Calculated properties

r²SCAN+rVV10 predicts that Cs$_{2}$O (space group Pnma, orthorhombic) has a density ρ of 4.83 g cm⁻³, an energy relative to competing phases of 36 meV per atom and a cohesive energy of the solid of 2.63 eV per atom. Experimentally, Cs2O (R-3m) has a cohesive energy of 2.47 eV per atom (atomization enthalpy at 298 K, from measured heats, thermochemical cycle). Experimentally, Cs2O (hexagonal, R-3m) has a density of 4.65 g/cm³ (298 K).